{"formula": "NiRuMo2", "sg": "No. 25", "xc": "optB86b-vdW", "E_f [eV atom⁻¹]": 0.02}